First-principles data

[PBEsol+D3] LiBe2Ge2 (P4/nmm) (remark: doubtful): D(E) averaged from about 0.2 eV below to about 0.2 eV above EF = 0.201 states/eV per atom
[r²SCAN] Ta2W3CN4 (Amm2), +1% uniaxial strain along [001], other dimensions held: D(E) averaged from about 0.2 eV below to about 0.2 eV above EF = 0.326 states/eV per atom
[GGA-PBEsol] tetragonal Al3Pd3Sc2 (P-4m2), +0.75% biaxial strain in the (001) plane: D(E) averaged from about 0.2 eV below to about 0.2 eV above EF = 0.749 states/eV per atom, E(ε) − E(0) = 0.917 meV atom⁻¹, direction-averaged in-plane stress σip (positive for tension) = 1.087 GPa
[LDA] trigonal AlC2V (P3m1), -1% biaxial strain in the (0001) plane: D(E) averaged from about 0.2 eV below to about 0.2 eV above EF = 0.264 states/eV per atom
[GGA-PBE] SSnTe, ultrathin sheet: D(E) averaged from about 0.2 eV below to about 0.2 eV above EF = 0.599 states/eV per atom
[rev-vdW-DF2] hexagonal NbSe4Ti (P-6m2): D(E) averaged from about 0.2 eV below to about 0.2 eV above EF = 0.723 states/eV per atom
[GGA-PBE] orthorhombic PdPt3Si4 (Amm2), +2% uniaxial strain along [010]: D(E) averaged from about 0.2 eV below to about 0.2 eV above EF = 0.143 states/eV per atom
[GGA-PBE] orthorhombic MnP (manganese phosphide) (Pnma): D(E) averaged from about 0.2 eV below to about 0.2 eV above EF = 1.046 states/eV per atom